With r2SCAN+rVV10, we obtain for Mo2WSe2Te4 (space group P-6m2) a unit cell dimension a of 3.451 Å, a lattice constant c of 21.52 Å, a mass density of 7.810 g/cm³ and an average nearest-neighbor distance ⟨dNN⟩ of 2.658 Å.
Calculations on W2Mo2Se7S (space group Cm) (ε_[001] = -1.5%, uniaxial) with LDA yield a strain energy of 2.715 meV/atom and a σ (uniaxial, tension positive) of -3.037 GPa.